First-principles data

amorphous phase of InGaZnO4 (3 K/ps quench), O atom (bonded to 2 In, 1 Ga and 1 Zn at 1.88 to 2.25 Å), no defects, quench #4 by DFT (r2SCAN) (remark: such values missed their lab check; a learned potential made the glass) -> electric quadrupole coupling constant C_Q of the O-17 nucleus 2.10 MHz, quadrupolar asymmetry 0.25